First-principles data

Rb4U5O16Cl2 (P2_1/c) by r²SCAN → 4p orbital population per Rb atom (occupied states) 6.0, centroid of the occupied Rb 4p PDOS (E_VBM = 0) -9.14 eV, 6d orbital population per U atom (occupied states) 1.7, centroid of the occupied U 6d PDOS (E_VBM = 0) -3.45 eV, 5f orbital population per U atom (occupied states) 2.5, centroid of the occupied U 5f PDOS (E_VBM = 0) -2.07 eV
Bi3Sb2 (Cm) by r2SCAN+rVV10 → 6s orbital population per Bi atom (occupied states) 1.9, occupied Bi 6s band center relative to the Fermi level -11.01 eV, 6p orbital population per Bi atom (occupied states) 3.0, occupied Bi 6p band center relative to the Fermi level -2.98 eV, 5s orbital population per Sb atom (occupied states) 1.8, occupied Sb 5s band center relative to the Fermi level -9.13 eV
AgCuSb2Se4 (C2) by r2SCAN+rVV10 → 4d orbital population per Ag atom (occupied states) 9.8, occupied Ag 4d band center relative to the Fermi level -4.30 eV, 3d orbital population per Cu atom (occupied states) 9.8, occupied Cu 3d band center relative to the Fermi level -2.22 eV, 5s orbital population per Sb atom (occupied states) 1.9, occupied Sb 5s band center relative to the Fermi level -9.14 eV
CuFeCr2O7 (P1) by r2SCAN+U → 3d orbital population per Cu atom (occupied states) 9.2, centroid of the occupied Cu 3d PDOS (E_VBM = 0) -3.94 eV, 3d orbital population per Fe atom (occupied states) 5.6, centroid of the occupied Fe 3d PDOS (E_VBM = 0) -6.52 eV, 3d orbital population per Cr atom (occupied states) 3.9, centroid of the occupied Cr 3d PDOS (E_VBM = 0) -4.20 eV
BaNi2Zn (Pmma) by r²SCAN → 5p orbital population per Ba atom (occupied states) 6.0, occupied Ba 5p band center relative to the Fermi level -13.87 eV, 3d orbital population per Ni atom (occupied states) 9.0, occupied Ni 3d band center relative to the Fermi level -1.66 eV, 3d orbital population per Zn atom (occupied states) 10, occupied Zn 3d band center relative to the Fermi level -7.37 eV
RhI2Br (C2/m) by r2SCAN+rVV10 → 4d orbital population per Rh atom (occupied states) 8.0, centroid of the occupied Rh 4d PDOS (E_VBM = 0) -2.40 eV, 5p orbital population per I atom (occupied states) 5.0, centroid of the occupied I 5p PDOS (E_VBM = 0) -2.59 eV, 4p orbital population per Br atom (occupied states) 5.3, centroid of the occupied Br 4p PDOS (E_VBM = 0) -3.04 eV
Zr2Ni5Ir (Pbam) by r²SCAN → 4d orbital population per Zr atom (occupied states) 3.2, occupied Zr 4d band center relative to the Fermi level -3.10 eV, 3d orbital population per Ni atom (occupied states) 8.8, occupied Ni 3d band center relative to the Fermi level -1.84 eV, 5d orbital population per Ir atom (occupied states) 8.1, occupied Ir 5d band center relative to the Fermi level -3.10 eV
Sr2ZnInO5 (Cmc2_1) by r²SCAN → 2p orbital population per O atom (occupied states) 5.1, centroid of the occupied O 2p PDOS (E_VBM = 0) -1.80 eV
Ba2Pd4GaSb3 (P-4m2) by r²SCAN → 4p orbital population per Ga atom (occupied states) 2.1, 5s orbital population per Sb atom (occupied states) 1.6, occupied Sb 5s band center relative to the Fermi level -9.61 eV, 5p orbital population per Sb atom (occupied states) 3.7, occupied Sb 5p band center relative to the Fermi level -3.02 eV
Tutton salt Tl2Ni(SO4)2·6H2O by r2SCAN+U → 1s orbital population per H atom (occupied states) 0.4, centroid of the occupied H 1s PDOS (E_VBM = 0) -7.13 eV, 3p orbital population per S atom (occupied states) 1.2, centroid of the occupied S 3p PDOS (E_VBM = 0) -5.91 eV, 2p orbital population per O atom (occupied states) 5.0, centroid of the occupied O 2p PDOS (E_VBM = 0) -3.32 eV
Y3Co3Ni (Cmcm) by r²SCAN → 4d orbital population per Y atom (occupied states) 2.2, occupied Y 4d band center relative to the Fermi level -2.05 eV, 3d orbital population per Co atom (occupied states) 7.8, occupied Co 3d band center relative to the Fermi level -2.23 eV, 3d orbital population per Ni atom (occupied states) 8.8, occupied Ni 3d band center relative to the Fermi level -2.20 eV
HoMg (Pm-3m) by r²SCAN → 5d orbital population per Ho atom (occupied states) 2.5, occupied Ho 5d band center relative to the Fermi level -1.13 eV